Simulation summary

With r2SCAN+rVV10, we obtain for the etch step (*Ge)GeF3 + HF(g) → *GeH + GeF4(g) (HF breaking the last Ge-Ge back bond; once the site has reacted with 2 F2) on (100)-(2×1) Si<sub>0.5</sub>Ge<sub>0.5</sub> with one F on each dimer atom (1.22 nm² slab cell) (remark: one random arrangement of the alloy) an interatomic Ge-F distance in the activated complex (bond made by the reaction) of 1.90 Å, an interatomic Ge-H distance in the activated complex (bond made by the reaction) of 1.80 Å, a F-H separation at the saddle point (bond broken in the reaction) of 1.24 Å, a Ge-Ge distance at the transition state, a bond that the reaction breaks of 2.79 Å and a lower bound on the imaginary frequency of the transition state of 984 cm⁻¹. With r2SCAN+rVV10, we obtain for the etch step (*Ge)2(*GeH)GeH + HF(g) → (*Ge)(*GeH)GeHF + *GeH (HF breaking the Ge-Ge back bond) on H-terminated Ge(100)-(2×1) (one H per dimer atom) (A<sub>cell</sub> = 1.28 nm²) a Ge-F distance at the transition state (a bond that the reaction forms) of 2.06 Å, a Ge-H distance at the transition state (a bond that the reaction forms) of 1.87 Å, a scissile F–H bond length in the transition structure of 1.09 Å, a TS bond distance of the Ge–Ge bond cleaved in the reaction of 3.16 Å and a lower bound on the imaginary frequency of the transition state of 388 cm⁻¹. With r2SCAN+rVV10, we obtain for the etch step (*Si)2(*SiH)GeF + HF(g) → (*Si)(*SiH)GeF2 + *SiH (HF breaking the Ge-Si back bond; Ge in place of the reacting Si atom) on Si(100)-(2×1):H with one H on each dimer atom (1.18 nm² slab cell) an interatomic Ge-F distance in the activated complex (bond made by the reaction) of 2.02 Å, an interatomic Si-H distance in the activated complex (bond made by the reaction) of 1.84 Å, a F-H separation at the saddle point (bond broken in the reaction) of 1.13 Å, a Ge-Si separation at the saddle point (bond broken in the reaction) of 2.91 Å and a lower bound on the imaginary frequency of the transition state of 724 cm⁻¹.